Simulation summary

At the PBEsol, for the best-conducting or the mean polarisation level, Hf3SnC (Pm-3m) (wavelength: 633, thickness: 10) (remark: above a zero of ε1 at 1.35 eV that is too damped to count) shows a first plasmon energy E_p (best-conducting or mean polarisation) of 17.95 eV.
According to PBE, for the best-conducting or the mean polarisation, LiBaAu (P-6m2) (wavelength: 530, thickness: 10) has a first plasmon energy E_p (best-conducting or mean polarisation) of 3.25 eV.